Calculated properties

gaseous As(NMe2)2⁺, singlet, cation of: bis(dimethylamido)arsenic by ωB97X-D3(BJ) -> As-N distance (center to ligand) 1.749 Å, N-As-N angle 107 degrees